First-principles data

Compound & Symmetry & Method & Energy separation between the two highest valence bands [eV] \\
\hline
Cs$_{2}$AgCuCl$_{4}$ & Fddd & r2SCAN+rVV10 & 0.00 \\